GaZr2S4 (space group P2/m, monoclinic) was studied in r2SCAN meta-GGA, where its theoretical Eg equals 0.00 eV.
NiScLaP2 (10-10) (space group P63mc, hexagonal) (6.9 Å thick film) was studied in HISS+SOC, where its theoretical Eg equals 0.00 eV.